1. HgMgS2 (space group P-4m2), -3% [001] uniaxial strain, lateral dimensions fixed: PBE+D3(BJ) directionally averaged hole effective mass (harmonic mean) 0.352 m0, strain energy 4.190 meV/atom, uniaxial stress (tension positive) -1.894 GPa
2. rock-salt SnAs (space group Fm-3m), -1% uniaxial strain along [001]: GGA-PBE electronic DOS in a window of about ±0.2 eV centered on the Fermi energy 0.328 states/eV per atom, mean Fermi speed 14.53 10⁵ m/s, strain energy 1.238 meV/atom, uniaxial stress (tension positive) -1.571 GPa